* Cs1 O1 S2 V2 [P4/mmm]: r2SCAN reflectivity for light of wavelength 450 nm 29 %, reflectivity for light of wavelength 550 nm 26 %, reflectivity for light of wavelength 633 nm 23 %, reflectivity for light of wavelength 650 nm 22 %
* Ga1 La2 Pd3 Zn4 [P-4m2]: r2SCAN reflectivity for light of wavelength 450 nm 53 %, reflectivity for light of wavelength 550 nm 58 %, reflectivity for light of wavelength 633 nm 64 %, reflectivity for light of wavelength 650 nm 65 %
* Ca3 Ga4 La1 [P4/mmm]: r2SCAN reflectivity for light of wavelength 450 nm 63 %, reflectivity for light of wavelength 550 nm 61 %, reflectivity for light of wavelength 633 nm 61 %, reflectivity for light of wavelength 650 nm 62 %
* Pd2 Sc1 Si2 [I4/mmm]: r2SCAN reflectivity for light of wavelength 450 nm 40 %, reflectivity for light of wavelength 550 nm 54 %, reflectivity for light of wavelength 633 nm 56 %, reflectivity for light of wavelength 650 nm 58 %
* Al4 Cu3 Ga1 Y2 [P-4m2]: r2SCAN reflectivity for light of wavelength 450 nm 50 %, reflectivity for light of wavelength 550 nm 50 %, reflectivity for light of wavelength 633 nm 45 %, reflectivity for light of wavelength 650 nm 46 %
* Mg8Pt2In [C2/m]: r2SCAN reflectivity for light of wavelength 450 nm 78 %, reflectivity for light of wavelength 550 nm 78 %, reflectivity for light of wavelength 633 nm 77 %, reflectivity for light of wavelength 650 nm 78 %
* Co2 F8 Li1 Ni1 [Cmmm]: r²SCAN+U reflectivity for light of wavelength 450 nm 7 %, reflectivity for light of wavelength 550 nm 5 %, reflectivity for light of wavelength 633 nm 5 %, reflectivity for light of wavelength 650 nm 6 %
* Bi1 Ca1 F2 Sr1 [I4mm]: r2SCAN reflectivity for light of wavelength 450 nm 7 %, reflectivity for light of wavelength 550 nm 64 %, reflectivity for light of wavelength 633 nm 67 %, reflectivity for light of wavelength 650 nm 67 %
* Al1 Cu3 [P4/mmm]: r2SCAN reflectivity for light of wavelength 450 nm 42 %, reflectivity for light of wavelength 550 nm 70 %, reflectivity for light of wavelength 633 nm 84 %, reflectivity for light of wavelength 650 nm 85 %
* BaMg2Au [Cmcm]: r2SCAN reflectivity for light of wavelength 450 nm 68 %, reflectivity for light of wavelength 550 nm 54 %, reflectivity for light of wavelength 633 nm 54 %, reflectivity for light of wavelength 650 nm 55 %
* Cu1 Ga2 Y1 [Cmmm]: r2SCAN reflectivity for light of wavelength 450 nm 42 %, reflectivity for light of wavelength 550 nm 43 %, reflectivity for light of wavelength 633 nm 50 %, reflectivity for light of wavelength 650 nm 52 %
* BaRh2Sn2 [I4/mmm]: r2SCAN reflectivity for light of wavelength 450 nm 49 %, reflectivity for light of wavelength 550 nm 50 %, reflectivity for light of wavelength 633 nm 48 %, reflectivity for light of wavelength 650 nm 46 %